TlY₅Se₈ (I4̄) by r²SCAN+rVV10 -> volume 24 Å³ per atom